First-principles data

compound, symmetry, case, method, work function Φ [eV]
(10-11)-oriented Sn₄As₃ surface, #166, thickness t = 7.0 Å, r2SCAN, 4.4